Simulation summary

At the DFT (PBE) level, TeMoO6 in P4/mmm (remark: doubtful) shows an electronic DOS in a window of about ±0.2 eV centered on the Fermi energy of 0.113 states/eV per atom. At the WC level, Co3Ru2Si10 in I4/mmm shows an electronic DOS in a window of about ±0.4 eV centered on the Fermi energy of 0.435 states/eV per atom. According to DFT (PBE), Hf3Ge2 in P63/mmc has a mass per unit volume of 9.996 g cm⁻³, an avg. NN distance rNN of 2.642 Å, a lattice parameter a of 3.776 Å, a c of 18.32 Å and a Ge-site bond length averaged over the 6 nearest neighbours of 2.663 Å. According to DFT (LDA), ZrWS4 in P-6m2 (remark: doubtful) has an electronic DOS in a window of about ±0.2 eV centered on the Fermi energy of 0.184 states/eV per atom. At the DFT (LDA) level, α-SnCN2H5I3 in Amm2 (+3% uniaxial strain along [010]) shows a theoretical bandgap energy of 0.34 eV. According to DFT (PBE), a 2D sheet of TaS2 (+0.75% biaxial strain in its plane) (remark: without LO-TO splitting) has an ω_max(Γ) of 383 cm⁻¹. According to MACE-MPA-0 (machine-learned potential), KLaWO4 in I4mm has a lowest Γ-point phonon frequency excluding acoustic modes (imaginary reported as negative) of -74.21 cm⁻¹. According to PET-MAD-S 1.6 (machine-learned potential), WC-type NbN (-0.5% biaxial strain in the (0001) plane) has a lowest Γ-point phonon frequency excluding acoustic modes (imaginary reported as negative) of 502.9 cm⁻¹. At the PBE+D3(BJ) level, 2H-WSe2 (-3.6% biaxial strain in the (0001) plane) shows a theoretical minimum direct energy gap of 1.524 eV. Measurements on unstrained WSe2 (2H, P63/mmc) find a smallest direct gap of 1.78 eV (single crystal, 117 K, A exciton series limit, n = 2 to 5, thickness above 200 nm, exciton absorption series). According to HSE06@PBE, InGa2N3 in P3m1 has a theoretical minimum direct energy gap of 1.571 eV. According to DFT (PBEsol), CaHgIn10 in P6/mmm has an electronic DOS in a window of about ±0.4 eV centered on the Fermi energy of 0.512 states/eV per atom. At the PBE+D3(BJ) level, GaAlNSb in R3m shows an atomic volume of 17.8 Å³/atom.